First-principles data

Task: estimate the harmonic transition-state theory on optB88-vdW//rev-vdW-DF2 result for the bond scission of adsorbed MoF<sub>3</sub> that gives MoF<sub>2</sub>* and F* on molybdenum (110) (remark: the same calculation in rev-vdW-DF2 missed its lab check on barriers).
Answer: lg(k<sub>fwd</sub>/s⁻¹) at 200 °C 9.2, lg(k<sub>fwd</sub>/s⁻¹) at 300 °C 9.8, lg(k<sub>fwd</sub>/s⁻¹) at 400 °C 10.3 and log10 of the reverse rate constant in s⁻¹ at 300 °C, per site at unit coverages 5.7

Task: estimate the harmonic transition-state theory on rev-vdW-DF2 result for IrCl(CO)(a) → IrCl(a) + CO(a) on the iridium (111) surface (remark: this method missed its lab check on barriers).
Answer: lg(k<sub>fwd</sub>/s⁻¹) at 200 °C 9.0, lg(k<sub>fwd</sub>/s⁻¹) at 300 °C 9.8, lg(k<sub>fwd</sub>/s⁻¹) at 400 °C 10.3 and log10 of the reverse rate constant in s⁻¹ at 300 °C, per site at unit coverages 6.6

Task: estimate the harmonic transition-state theory on r2SCAN+rVV10//rev-vdW-DF2 result for the reaction CH3C(O)CHC(CH2)O* → CH3C(O)CHCCH2* + O* on Al/Sc-terminated Al3Sc(111) (remark: the same calculation in rev-vdW-DF2 missed its lab check on barriers).
Answer: lg(k<sub>fwd</sub>/s⁻¹) at 200 °C 8.1, lg(k<sub>fwd</sub>/s⁻¹) at 300 °C 8.8, lg(k<sub>fwd</sub>/s⁻¹) at 400 °C 9.2 and log10 of the reverse rate constant in s⁻¹ at 300 °C, per site at unit coverages -4.7

Task: estimate the harmonic transition-state theory on rev-vdW-DF2 result for the reaction Mo(NH3)(CO)* → Mo(CO)* + NH3* on Mo/N-terminated β-Mo2N(001) (remark: this method missed its lab check on barriers).
Answer: lg(k<sub>fwd</sub>/s⁻¹) at 200 °C 2.4, lg(k<sub>fwd</sub>/s⁻¹) at 300 °C 4.2 and lg(k<sub>fwd</sub>/s⁻¹) at 400 °C 5.5

Q: What does harmonic transition-state theory on r2SCAN+rVV10//rev-vdW-DF2 give for Rh(CH<sub>2</sub>CHCH<sub>2</sub>)* + H* -> Rh* + CH<sub>3</sub>CHCH<sub>2</sub>* on rhodium(211) (remark: the same calculation in rev-vdW-DF2 missed its lab check on barriers; the slab's lower magnetic state isn't used)?
A: The log10 k<sub>fwd</sub> (s⁻¹ per site, unit coverages) at 200 °C is 4.8, the log10 k<sub>fwd</sub> (s⁻¹ per site, unit coverages) at 300 °C is 6.3, the log10 k<sub>fwd</sub> (s⁻¹ per site, unit coverages) at 400 °C is 7.3 and the log10 of the reverse rate constant in s⁻¹ at 300 °C, per site at unit coverages is 11.0.

Task: estimate the harmonic transition-state theory on optB88-vdW//rev-vdW-DF2 result for the bond scission of adsorbed PF<sub>2</sub>O that gives PF<sub>2</sub>* and O* on ruthenium (0001) (remark: the same calculation in rev-vdW-DF2 missed its lab check on barriers).
Answer: lg(k<sub>fwd</sub>/s⁻¹) at 200 °C 0.8, lg(k<sub>fwd</sub>/s⁻¹) at 300 °C 2.9, lg(k<sub>fwd</sub>/s⁻¹) at 400 °C 4.4 and log10 of the reverse rate constant in s⁻¹ at 300 °C, per site at unit coverages 0.4

Q: What does harmonic transition-state theory on RPBE//rev-vdW-DF2 give for Ta–ligand bond scission in Ta(CH<sub>3</sub>C(CH<sub>2</sub>)(CH<sub>3</sub>)N)* forming Ta* and CH<sub>3</sub>C(CH<sub>2</sub>)(CH<sub>3</sub>)N* on Al<sub>3</sub>Ta(110) with Al termination (remark: the surface itself rearranges)?
A: The lg(k<sub>fwd</sub>/s⁻¹) at 200 °C is -10.0, the lg(k<sub>fwd</sub>/s⁻¹) at 300 °C is -6.0, the lg(k<sub>fwd</sub>/s⁻¹) at 400 °C is -3.2 and the log10 of the reverse rate constant in s⁻¹ at 300 °C, per site at unit coverages is 5.3.

Q: What does harmonic transition-state theory on r2SCAN+rVV10//rev-vdW-DF2 give for MoO<sub>2</sub>Br<sub>2</sub>(ads) → MoOBr<sub>2</sub>(ads) + O(ads) on Si-terminated Mo<sub>3</sub>Si(110) (remark: the same calculation in rev-vdW-DF2 missed its lab check on barriers; it probably has a faster way to split)?
A: The lg(k<sub>fwd</sub>/s⁻¹) at 200 °C is 4.7, the lg(k<sub>fwd</sub>/s⁻¹) at 300 °C is 6.2, the lg(k<sub>fwd</sub>/s⁻¹) at 400 °C is 7.3, the log10 of the reverse rate constant in s⁻¹ at 300 °C, per site at unit coverages is 7.0 and the log10 of the reactive uptake coefficient per gas-surface collision at T = 300 °C is 0.0.

Task: estimate the harmonic transition-state theory on optB88-vdW//rev-vdW-DF2 result for the bond scission of adsorbed SiCl<sub>3</sub>CH<sub>3</sub> that gives SiCl<sub>2</sub>CH<sub>3</sub>* and Cl* on tungsten (110) (remark: the same calculation in rev-vdW-DF2 missed its lab check on barriers).
Answer: lg(k<sub>fwd</sub>/s⁻¹) at 200 °C 9.8, lg(k<sub>fwd</sub>/s⁻¹) at 300 °C 10.3, lg(k<sub>fwd</sub>/s⁻¹) at 400 °C 10.6, log10 of the reverse rate constant in s⁻¹ at 300 °C, per site at unit coverages -9.4 and log10 of the reactive uptake coefficient per gas-surface collision at T = 300 °C -0.5

Q: What does harmonic transition-state theory on RPBE//rev-vdW-DF2 give for the fragmentation of surface-bound SiClCH3 into surface-bound CH3 and SiCl on the silicon-terminated (10-11) face of MoSi2 in its hexagonal form?
A: The lg(k<sub>fwd</sub>/s⁻¹) at 200 °C is 0.1, the lg(k<sub>fwd</sub>/s⁻¹) at 300 °C is 2.3, the lg(k<sub>fwd</sub>/s⁻¹) at 400 °C is 3.8 and the log10 of the reverse rate constant in s⁻¹ at 300 °C, per site at unit coverages is 0.1.

Task: estimate the harmonic transition-state theory on rev-vdW-DF2 result for the bond scission of adsorbed SiH(CH<sub>3</sub>)<sub>3</sub> that gives Si(CH<sub>3</sub>)<sub>3</sub>* and H* on copper (111) (remark: this method missed its lab check on barriers).
Answer: lg(k<sub>fwd</sub>/s⁻¹) at 200 °C 9.5, lg(k<sub>fwd</sub>/s⁻¹) at 300 °C 10.0, lg(k<sub>fwd</sub>/s⁻¹) at 400 °C 10.2, log10 of the reverse rate constant in s⁻¹ at 300 °C, per site at unit coverages 9.3 and log10 of the reactive uptake coefficient per gas-surface collision at T = 300 °C -1.0

Task: estimate the harmonic transition-state theory on optB88-vdW//rev-vdW-DF2 result for the C<sub>2</sub>H<sub>5</sub>* → CH<sub>3</sub>* + CH<sub>2</sub>* reaction on silicon-terminated PtSi(011) (axes b < a < c) (remark: the same calculation in rev-vdW-DF2 missed its lab check on barriers).
Answer: lg(k<sub>fwd</sub>/s⁻¹) at 200 °C -14.3, lg(k<sub>fwd</sub>/s⁻¹) at 300 °C -9.6, lg(k<sub>fwd</sub>/s⁻¹) at 400 °C -6.2 and log10 of the reverse rate constant in s⁻¹ at 300 °C, per site at unit coverages -7.0

Task: estimate the harmonic transition-state theory on r2SCAN+rVV10//rev-vdW-DF2 result for SiClF(ads) → SiF(ads) + Cl(ads) on Si-terminated CoSi<sub>2</sub>(111) (remark: the same calculation in rev-vdW-DF2 missed its lab check on barriers).
Answer: lg(k<sub>fwd</sub>/s⁻¹) at 200 °C 3.3, lg(k<sub>fwd</sub>/s⁻¹) at 300 °C 5.0, lg(k<sub>fwd</sub>/s⁻¹) at 400 °C 6.1 and log10 of the reverse rate constant in s⁻¹ at 300 °C, per site at unit coverages 3.9

Task: estimate the harmonic transition-state theory on r2SCAN+rVV10//rev-vdW-DF2 result for CH<sub>2</sub>CH* → CH<sub>2</sub>C* + H* on the Si/Ti-terminated C54-TiSi<sub>2</sub>(131) surface (lattice parameters a < b < c) (remark: the same calculation in rev-vdW-DF2 missed its lab check on barriers).
Answer: lg(k<sub>fwd</sub>/s⁻¹) at 200 °C 5.6, lg(k<sub>fwd</sub>/s⁻¹) at 300 °C 7.0, lg(k<sub>fwd</sub>/s⁻¹) at 400 °C 7.9 and log10 of the reverse rate constant in s⁻¹ at 300 °C, per site at unit coverages 8.8

Q: What does harmonic transition-state theory on r2SCAN+rVV10//rev-vdW-DF2 give for the reaction Co(EtCp)2* + H* → Co(EtCp)* + EtCpH* on Al/Co-terminated CoAl(110) (EtCpH: 1-ethylcyclopentadiene) (remark: the same calculation in rev-vdW-DF2 missed its lab check on barriers; the energy of spin polarization is rev-vdW-DF2's; may be too high, as its change with spin is borrowed; DFT didn't follow the whole path; the slab's lower magnetic state isn't used)?
A: The log10 k<sub>fwd</sub> (s⁻¹ per site, unit coverages) at 200 °C is -2.1, the log10 k<sub>fwd</sub> (s⁻¹ per site, unit coverages) at 300 °C is 0.6, the log10 k<sub>fwd</sub> (s⁻¹ per site, unit coverages) at 400 °C is 2.5 and the log10 of the reverse rate constant in s⁻¹ at 300 °C, per site at unit coverages is -8.0.